DFT results

compound & symmetry & case & functional & remark & result \\
\hline
(100) As1 Co2 P1 Sr1 surface & I4mm, no. 107 & 3.8 Å thick & HSE06 & - & density of states within about 0.2 eV of the Fermi level 0.163 states/eV per atom; largest spin moment on one atom 1.832 μB \\
Pd2Au4In3 & - & (001) film, about 8 Å thick (on the ordered crystal's own axes) & HSE06 & - & density of states within about 0.2 eV of the Fermi level 0.283 states/eV per atom \\
(100) Mo1 Sn5 surface & I4/mcm, no. 140 & 7.1 Å thick & r2SCAN & doubtful & density of states within about 0.2 eV of the Fermi level 0.464 states/eV per atom \\
V3W3Mo2 & Immm & (100) surface, 6.1 Å film & PBEsol & doubtful: the cells may differ in a second way, such as a distortion that only some of them made, so their differences needn't come from the stated change & density of states within about 0.2 eV of the Fermi level 1.029 states/eV per atom \\
Pt1 Sc2 Sn1 & P2$_1$/m, no. 11 & - & r2SCAN & - & density of states within about 0.2 eV of the Fermi level 0.209 states/eV per atom \\
V4AlC2P & P-6m2 & (11-20) surface, 4.4 Å film & r2SCAN & - & density of states within about 0.2 eV of the Fermi level 0.594 states/eV per atom \\
SrTiSn3 & P63/mmc & (11-20) surface, 3.5 Å film & vdW-DF-cx & - & density of states within about 0.2 eV of the Fermi level 1.594 states/eV per atom \\
Ag2Cu5 & I4/mmm & (100) surface, 4.1 Å film & r2SCAN & - & density of states within about 0.2 eV of the Fermi level 0.281 states/eV per atom \\
Nb3 Te8 V1 & R-3m, no. 166 & atomically thin sheet, 2-layer slab & r2SCAN+D3(BJ) & not the ground state & density of states within about 0.2 eV of the Fermi level 0.329 states/eV per atom; spin polarisation near the Fermi level 14.93 %; largest spin moment on one atom 2.010 μB \\
(010) Sn2 Sr1 Zn1 surface & P2$_1$/m, no. 11 & 13.5 Å thick & HISS & - & density of states within about 0.2 eV of the Fermi level 0.261 states/eV per atom \\
Nb3Mo2Ru & Cmmm & (010) surface, 20.2 Å film & HISS & - & density of states within about 0.2 eV of the Fermi level 0.465 states/eV per atom \\
(100) In1 V2 surface & I4/mmm, no. 139 & 7.9 Å thick & r2SCAN & - & density of states within about 0.2 eV of the Fermi level 1.127 states/eV per atom \\